non-crystalline InGaZnO4, O atom (bonded to 2 In and 2 Zn; 3.79 Å from the defect) at an O vacancy (charge +2; the missing O was bonded to 1 In and 2 Zn; nearest metals In at 2.2 Å, Zn at 2.4 Å, Zn at 2.5 Å, Ga at 2.7 Å and Ga at 2.8 Å)
functional: LAK on r2SCAN geometries
remark: such values missed their lab check; a learned potential made the glass
quadrupole coupling C_Q of ¹⁷O: 3.09 MHz